DFT results

* PdTiTeO6 (P-31c): r²SCAN mean spins with what they induce (Pd) 1.93 μB
* calcium platinum silicide Ca2PtSi2 (C2/m): r²SCAN formation energy -0.79 eV/atom